Crystal; System; Theory; Remark; ¹⁷O quadrupole coupling C_Q (eQV_zz/h) [MHz]
amorphous In-Ga-Zn oxide (In:Ga:Zn = 2:1:2); "O atom (bonded to 3 In and 1 Ga; 3.62 Å from the defect) at an O vacancy (charge +2; the missing O was bonded to 2 In and 1 Ga; nearest metals Ga at 2.0 Å, In at 2.2 Å, In at 2.5 Å, Ga at 3.3 Å and Zn at 3.6 Å)"; LAK on r2SCAN geometries; "such values missed their lab check; a learned potential made the glass; includes a lasting rearrangement of the glass"; 2.37
amorphous oxide of Ga and Zn in the atomic ratio 5:1; "O atom (bonded to 3 Ga and 1 Zn; 3.39 Å from the defect) at an O vacancy (charge 0; the missing O was bonded to 3 Ga; nearest metals Ga at 1.6 Å, Ga at 1.7 Å, Ga at 2.1 Å, Zn at 2.8 Å and Ga at 3.0 Å)"; HSE06 on r2SCAN geometries; "such values missed their lab check; a learned potential made the glass"; 2.96
amorphous In-Ga-Zn oxide (In:Ga:Zn = 3:2:1); O atom (bonded to 3 In at 2.09 to 2.16 Å), defect-free, quenched sample 4; LAK on r2SCAN geometries; "such values missed their lab check; a learned potential made the glass"; 2.81
amorphous oxide of Ga and Zn in the atomic ratio 1:1; O atom (bonded to 1 Ga and 2 Zn at 1.90 to 1.91 Å), non-defective cell, melt-quench realization 8; r2SCAN with semicore states; "such values missed their lab check; a learned potential made the glass"; 4.34